First-principles data

At the r2SCAN+rVV10 with HSE06 band edges level, ScPtSb(110) on TlCl(110), lattice match 2 shows a valence band offset (ScPtSb relative to TlCl) of 2.37 eV and a conduction band offset (ScPtSb relative to TlCl) of 0.879 eV.
At the r2SCAN+rVV10 with HSE06 band edges level, Ta(110) on a HfO2(100) (polar orthorhombic hafnia type) substrate shows a Φ_Bn of 1.75 eV.
According to r2SCAN+rVV10, TaIr3(110) grown on ScNi2(110) has an interfacial work of separation of 5.47 J m-2, a shortest interatomic distance across the interface of 2.42 Å and a contact potential V_c of 0.309 eV.
According to r2SCAN+rVV10, Ta(110) on a matlockite-type LaOCl(001) substrate (remark: this method failed a lab check: a work of adhesion's change between two substrates) has an interfacial work of separation of 0.670 J m-2, a metal–substrate work of adhesion W_a (not exceeding 2σ_metal) of 0.673 J m-2 and a wetting angle of 140 degrees.
At the r2SCAN+rVV10 level, Y2C(0001) grown on MoSe2(0001) shows a shortest interatomic distance across the interface of 2.83 Å and a dipole potential step across the interface of -0.697 eV.
At the r2SCAN+rVV10 with HSE06 band edges level, Fm-3m Ag(100) on P4mm BaTiO3(100) (remark: this method failed a lab check: a barrier's change between two metals on one substrate) shows a Φ_Bn of 0.117 eV and a Φ_Bp of 3.17 eV.
At the a dielectric-dependent hybrid with spin–orbit coupling level, the SrHfO3–LaLuO3 heterointerface on a (001) LaLuO3 substrate shows a valence band offset (SrHfO3 relative to LaLuO3) of -0.735 eV, a theoretical band gap of SrHfO3 of 6.26 eV and a theoretical band gap of LaLuO3 of 6.56 eV.
According to HSE06 with spin–orbit coupling, the Al0.5625Ga0.4375As0.5625P0.4375–GaAs heterointerface on a (001) GaAs substrate has a conduction band offset (GaAs relative to Al0.5625Ga0.4375As0.5625P0.4375) of -0.113 eV, a valence band offset (Al0.5625Ga0.4375As0.5625P0.4375 relative to GaAs) of -0.451 eV, a theoretical band gap of Al0.5625Ga0.4375As0.5625P0.4375 of 1.87 eV and a theoretical band gap of GaAs of 1.30 eV.
At the r2SCAN+rVV10 with HSE06 band edges level, LaAsTe(101) on SiS2(010) shows a valence band offset (LaAsTe relative to SiS2) of 3.01 eV and a conduction band offset (LaAsTe relative to SiS2) of -0.410 eV.
At the r2SCAN+rVV10 with HSE06 band edges level, LaOCl on PtTe2 shows a conduction band offset (LaOCl relative to PtTe2) of 1.72 eV.
At the r2SCAN+rVV10 level, GaAs(110) grown on Sr3Ti2O7(001), lattice match 2 shows an interfacial work of separation of 0.690 J m-2, a shortest interatomic distance across the interface of 1.89 Å and a dipole potential step across the interface of 3.08 eV.
At the r2SCAN+rVV10 level, Pm-3n Nb3Sn(100) on Fm-3m Cu(110), fit 4 shows an interfacial work of separation of 3.54 J m-2, a shortest interatomic distance across the interface of 2.53 Å and a contact potential V_c of -0.886 eV.
According to r2SCAN+rVV10, I41/amd Mo2N(001) on Fm-3m TiC(100) has an interfacial work of separation of 4.92 J m-2, a shortest interatomic distance across the interface of 2.07 Å and a contact potential V_c of -0.913 eV.
At the r2SCAN+rVV10 level, TmAu(111) grown on BaAgSb(0001) (remark: this method failed a lab check: work of separation) shows an interfacial work of separation of 1.13 J m-2.
At the r2SCAN+rVV10 with HSE06 band edges level, TiSi2(010) (Cmcm)/hexagonal MoTe2(0001) (remark: this method failed a lab check: a barrier's change between two metals on one substrate) shows a Φ_Bn of 0.296 eV and a Φ_Bp of 0.912 eV.
At the r2SCAN+rVV10 level, V3Sb(100) grown on V3Si(100) shows an interfacial work of separation of 5.88 J m-2, a shortest interatomic distance across the interface of 2.34 Å and a contact potential V_c of -0.781 eV.
According to r2SCAN+rVV10, HfGeTe4(010) grown on Rb2S(110) has an interfacial work of separation of 0.353 J m-2, a shortest interatomic distance across the interface of 2.45 Å and a dipole potential step across the interface of 1.63 eV.
At the r2SCAN+rVV10 with HSE06 band edges level, PbS(100) on AgSbF6(100) shows a valence band offset (PbS relative to AgSbF6) of 2.81 eV and a conduction band offset (PbS relative to AgSbF6) of -0.0842 eV.
According to r2SCAN+rVV10 with HSE06 band edges, Mg2GeO4(111) on TiP2S6(100) has a valence band offset (Mg2GeO4 relative to TiP2S6) of -2.14 eV and a conduction band offset (Mg2GeO4 relative to TiP2S6) of 0.788 eV.
At the HSE06 with spin–orbit coupling level, the ZnO–Cd0.125Zn0.875O heterointerface on a (0001) In0.125Ga0.875N substrate (remark: this method failed a lab check: barrier for holes) shows a valence band offset (ZnO relative to Cd0.125Zn0.875O) of -0.0615 eV.
According to r2SCAN+rVV10 with HSE06 band edges, ScPt3(100)/RbF(100), lattice match 2 (remark: this method failed a lab check: a barrier's change between two metals on one substrate) has a Φ_Bn of 0.970 eV and a Φ_Bp of 6.77 eV.
According to r2SCAN+rVV10 with HSE06 band edges, monolayer HfSe2 stacked on monolayer MoS2 (remark: this method failed a lab check: barrier for holes) has a valence band offset (MoS2 relative to HfSe2) of -0.364 eV.
At the r2SCAN+rVV10 with HSE06 band edges level, RuAl(110) on a fluorite-type BaF2(111) substrate shows a Φ_Bn of 2.75 eV.
At the HSE06 with r2SCAN's spin-orbit shift level, monolayer BN stacked on monolayer GaSe shows a theoretical band gap of GaSe of 2.98 eV and a theoretical band gap of BN of 5.65 eV.
According to r2SCAN+rVV10, Pnma CaSnO3(001) on F-43m ZnSe(110) has an interfacial work of separation of 1.20 J m-2, a shortest interatomic distance across the interface of 1.98 Å and a dipole potential step across the interface of -0.810 eV.
At the r2SCAN+rVV10 level, Mo2N(001) grown on hexagonal CdS(10-10) (remark: this method failed a lab check: work of separation) shows an interfacial work of separation of 1.50 J m-2.
At the r2SCAN+rVV10 with HSE06 band edges level, Ru(0001) on a rutile-type SnO2(110) substrate shows a Φ_Bn of 0.0518 eV.
According to r2SCAN+rVV10, TcP3(100) grown on K3OI(100) has an interfacial work of separation of 0.889 J m-2, a shortest interatomic distance across the interface of 1.88 Å and a dipole potential step across the interface of 2.88 eV.
According to r2SCAN+rVV10, Pt(100) grown on MgSe(100), lattice match 2 (remark: this method failed a lab check: work of separation) has an interfacial work of separation of 1.78 J m-2.
According to DFT-r2SCAN, La8Ge5Te [I-4] has a K_0 of 50 GPa.
According to HSE06 with spin–orbit coupling, the Zn0.1875Cd0.8125S–In0.125Al0.0625Ga0.8125As heterointerface on a (110) Ge substrate has a valence band offset (Zn0.1875Cd0.8125S relative to In0.125Al0.0625Ga0.8125As) of -1.43 eV, a theoretical band gap of Zn0.1875Cd0.8125S of 2.23 eV and a theoretical band gap of In0.125Al0.0625Ga0.8125As of 1.21 eV.
According to HSE06 with spin–orbit coupling, Ge/Al0.375Ga0.625As on Ge(110) (remark: this method failed a lab check: barrier for electrons) has a conduction band offset (Al0.375Ga0.625As relative to Ge) of 0.257 eV.